DFT results

formula, system, theory, remark, E_des of the etch product [eV]
"fluorinated monoclinic HfO2(-111), with 18.3 F per nm²", "reaction Hf(NH2)* + 3 F* → Hf vacancy + HfF3(NH2)(g) at a top Hf atom (originally bonded to 6 F; already out on the surface, 6.3 Å from its lattice site), in a rebuilt form of the surface, 1.31 nm² cell", HSE06-D3(BJ)//r2SCAN+rVV10, "not checked against measurements; the surface has many rebuilt forms, and lower ones may exist; the surface is metastable, as it has a lower form", 2.80